Formula & Space group & Case & Functional & Remark & Result \\
\hline
In$_{2}$Ga$_{2}$AlN$_{5}$ & Imm2, No. 44 & - & GGA-PBEsol & - & bulk modulus K 164 GPa \\
Nb3W3Mo3Mn2Fe & Imm2 & - & HSE & doubtful & N(E) within ~0.4 eV of E$_{F}$ 0.642 states/eV per atom; spin polarization near E$_{F}$ 5.87 %; largest atomic spin magnetic moment 3.645 μ_B; mixing enthalpy with respect to F-43m NbWMoMn and F-43m NbWMoFe -88.48 meV atom⁻¹ \\
In$_{5}$GaSe$_{3}$S$_{3}$ & P3m1, No. 156 & - & B1WC & - & calculated band gap E$_{g}$ 1.39 eV \\
yttrium pyrogermanate & C2/m, No. 12 & +2% biaxial strain in the (001) plane & DFT-LDA & - & calculated minimum vertical band gap 4.068 eV \\
ZrSnPtS$_{6}$ & P3m1, No. 156 & - & r²SCAN+rVV10+SOC & - & formation enthalpy -0.99 eV atom⁻¹ \\
Ti$_{3}$Bi & P6$_{3}$/mmc, No. 194 & - & PET-MAD-S 1.6 (machine-learned potential) & - & V/N 18.7 Å³/atom \\
HfZn$_{3}$ & P6$_{3}$/mmc, No. 194 & - & HSE & - & calculated band gap E$_{g}$ 0.00 eV \\
VAu & P4/nmm, No. 129 & on the lattice of TiAu & r²SCAN+SOC & - & magnetization M 0.51 μB/atom \\